Calculated properties

Compound	Space group	Case	Method	Remark	Result
RuF5* dissociation to RuF4* + F* on Zn/Ru(0001) with 15.7 Zn atoms/nm²	-	surface cell area 1.02 nm²	harmonic transition-state theory on rev-vdW-DF2	this method missed its lab check on clean surfaces' barriers; an adsorbed state may be short-lived; it may split as it lands; may be too fast, as any rise to the separated fragments isn't counted	log10 of the forward rate constant in s⁻¹ (200 °C) 9.6; log10 of the forward rate constant in s⁻¹ (300 °C) 9.9; log10 of the forward rate constant in s⁻¹ (400 °C) 10.1
ordered Hf0.5Zr0.5O2	Pc, monoclinic	oxygen interstitial complexed with tantalum on the hafnium site, polar orthorhombic phase, Hf and Zr in alternate (001) planes, charge -2, spin 1/2, about C1 symmetry, nucleus: Zr with 7 O at 2.03 to 2.30 Å, 3.42 Å from the atom with the most spin	DFT-HSE06	hardly checked against measurements for such a metal; the isotropic part is numerically unsure by about 3 MHz; the isotropic part lacks core polarization	principal ⁹¹Zr hyperfine value (smallest in size) -2.60 MHz; principal ⁹¹Zr hyperfine value (middle in size) -3.67 MHz; principal ⁹¹Zr hyperfine value (largest in size) -4.05 MHz